First-principles data

With detailed balance with unit sticking on optB88-vdW//rev-vdW-DF2, we obtain for chd adsorbed on Si-terminated tetragonal MoSi2(112) (chd: 1,3-cyclohexadiene) (remark: the same calculation in rev-vdW-DF2 missed its lab check on binding energies) a log10 of the desorption rate constant in s⁻¹ (200 °C) of -2.2, a log10 of the desorption rate constant in s⁻¹ (300 °C) of 1.4 and a log10 of the desorption rate constant in s⁻¹ (400 °C) of 3.9.

Calculations on AlCl3* on Al-terminated Al3Ta(110) with detailed balance with unit sticking on rev-vdW-DF2 (remark: this method missed its lab check on binding energies) yield a log10 of the desorption rate constant in s⁻¹ (200 °C) of -7.3, a log10 of the desorption rate constant in s⁻¹ (300 °C) of -3.2 and a log10 of the desorption rate constant in s⁻¹ (400 °C) of -0.4.

Calculations on CH$_2$CHI/Ir(111) with detailed balance with unit sticking on r²SCAN+rVV10//rev-vdW-DF2 (remark: the same calculation in rev-vdW-DF2 missed its lab check on binding energies; some starts fell apart, so it may be short-lived) yield a log10 of the desorption rate constant in s⁻¹ (200 °C) of -5.3, a log10 of the desorption rate constant in s⁻¹ (300 °C) of -1.3 and a log10 of the desorption rate constant in s⁻¹ (400 °C) of 1.5.

With detailed balance with unit sticking on optB88-vdW//rev-vdW-DF2, we obtain for atomic Br adsorbed on Si/Ti-terminated C54-TiSi2(131) (axes a < b < c) (remark: the same calculation in rev-vdW-DF2 missed its lab check on binding energies) a log10 of the desorption rate constant in s⁻¹ (200 °C) of -26.3, a log10 of the desorption rate constant in s⁻¹ (300 °C) of -19.3 and a log10 of the desorption rate constant in s⁻¹ (400 °C) of -14.4.

Calculations on CpH adsorbed on Mo/N-terminated β-Mo2N(001) with detailed balance with unit sticking on RPBE//rev-vdW-DF2 (remark: the same calculation in rev-vdW-DF2 missed its lab check on binding energies) yield a log10 of the desorption rate constant in s⁻¹ (200 °C) of 6.1, a log10 of the desorption rate constant in s⁻¹ (300 °C) of 8.3 and a log10 of the desorption rate constant in s⁻¹ (400 °C) of 9.8.

Calculations on Al(N(CH3)2)2(iPr-amd) adsorbed on Al/Co-terminated CoAl(110) (iPr-amd: N,N'-diisopropylacetamidinate) with detailed balance with unit sticking on r²SCAN+rVV10//rev-vdW-DF2 (remark: the same calculation in rev-vdW-DF2 missed its lab check on binding energies; the slab's lower magnetic state isn't used) yield a log10 of the desorption rate constant in s⁻¹ (200 °C) of 1.2, a log10 of the desorption rate constant in s⁻¹ (300 °C) of 4.8 and a log10 of the desorption rate constant in s⁻¹ (400 °C) of 7.4.

With detailed balance with unit sticking on optB88-vdW//rev-vdW-DF2, we obtain for atomic Cl adsorbed on Si-terminated TaSi2(10-12) (remark: the same calculation in rev-vdW-DF2 missed its lab check on binding energies) a log10 of the desorption rate constant in s⁻¹ (200 °C) of -23.1, a log10 of the desorption rate constant in s⁻¹ (300 °C) of -16.5 and a log10 of the desorption rate constant in s⁻¹ (400 °C) of -11.9.

Calculations on MoBr3 adsorbed on Mo(321) with detailed balance with unit sticking on r²SCAN+rVV10//rev-vdW-DF2 (remark: the same calculation in rev-vdW-DF2 missed its lab check on binding energies; some starts fell apart, so it may be short-lived) yield a log10 of the desorption rate constant in s⁻¹ (200 °C) of -45.5, a log10 of the desorption rate constant in s⁻¹ (300 °C) of -34.4 and a log10 of the desorption rate constant in s⁻¹ (400 °C) of -26.7.

With detailed balance with unit sticking on optB88-vdW//rev-vdW-DF2, we obtain for C6H6 adsorbed on Rh(211) (remark: the same calculation in rev-vdW-DF2 missed its lab check on binding energies) a log10 of the desorption rate constant in s⁻¹ (200 °C) of -8.0, a log10 of the desorption rate constant in s⁻¹ (300 °C) of -3.7 and a log10 of the desorption rate constant in s⁻¹ (400 °C) of -0.6.

With detailed balance with unit sticking on optB88-vdW//rev-vdW-DF2, we obtain for CpH adsorbed on Ru(10-11) (remark: the same calculation in rev-vdW-DF2 missed its lab check on binding energies; some starts fell apart, so it may be short-lived) a log10 of the desorption rate constant in s⁻¹ (200 °C) of -8.5, a log10 of the desorption rate constant in s⁻¹ (300 °C) of -3.8 and a log10 of the desorption rate constant in s⁻¹ (400 °C) of -0.6.

Calculations on O$_2$ on the Si-terminated (110) surface of Mo$_5$Si$_3$ with detailed balance with unit sticking on rev-vdW-DF2 (remark: this method missed its lab check on binding energies; some starts fell apart, so it may be short-lived) yield a log10 of the desorption rate constant in s⁻¹ (200 °C) of -12.6, a log10 of the desorption rate constant in s⁻¹ (300 °C) of -7.6 and a log10 of the desorption rate constant in s⁻¹ (400 °C) of -4.1.

With detailed balance with unit sticking on optB88-vdW//rev-vdW-DF2, we obtain for CH3N(CH3)CHCHN(CH3)CH3 adsorbed on Co(0001) (remark: the same calculation in rev-vdW-DF2 missed its lab check on binding energies) a log10 of the desorption rate constant in s⁻¹ (200 °C) of -0.5, a log10 of the desorption rate constant in s⁻¹ (300 °C) of 3.0 and a log10 of the desorption rate constant in s⁻¹ (400 °C) of 5.4.

Calculations on CH2CHI adsorbed on Pt(111) with detailed balance with unit sticking on RPBE//rev-vdW-DF2 (remark: the same calculation in rev-vdW-DF2 missed its lab check on binding energies) yield a log10 of the desorption rate constant in s⁻¹ (200 °C) of 9.3, a log10 of the desorption rate constant in s⁻¹ (300 °C) of 10.8 and a log10 of the desorption rate constant in s⁻¹ (400 °C) of 11.8.

With detailed balance with unit sticking on optB88-vdW//rev-vdW-DF2, we obtain for WO2Cl adsorbed on Si-terminated tetragonal WSi2(112) (remark: the same calculation in rev-vdW-DF2 missed its lab check on binding energies) a log10 of the desorption rate constant in s⁻¹ (200 °C) of -30.5, a log10 of the desorption rate constant in s⁻¹ (300 °C) of -21.9 and a log10 of the desorption rate constant in s⁻¹ (400 °C) of -15.9.

With detailed balance with unit sticking on r²SCAN+rVV10//rev-vdW-DF2, we obtain for SiF$_2$(ads) on PtSi(011) (b < a < c setting) with outermost Si layer (remark: the same calculation in rev-vdW-DF2 missed its lab check on binding energies) a log10 of the desorption rate constant in s⁻¹ (200 °C) of -6.5, a log10 of the desorption rate constant in s⁻¹ (300 °C) of -2.4 and a log10 of the desorption rate constant in s⁻¹ (400 °C) of 0.4.

Calculations on NHNH adsorbed on Hf/N-terminated HfN(100) with detailed balance with unit sticking on optB88-vdW//rev-vdW-DF2 (remark: the same calculation in rev-vdW-DF2 missed its lab check on binding energies; the program warned about an electronic state) yield a log10 of the desorption rate constant in s⁻¹ (200 °C) of -16.7, a log10 of the desorption rate constant in s⁻¹ (300 °C) of -10.9 and a log10 of the desorption rate constant in s⁻¹ (400 °C) of -6.8.